First-principles data

Compound & Symmetry & Theory & Remark & Energy of mixing from LuOBiS2 and LaOBiS2 in the P4/nmm structure [meV/atom] \\
\hline
La3LuO4Bi4S8 & I4mm & mBEEF & doubtful: it includes the strain energy of another functional's geometry & 4.981 \\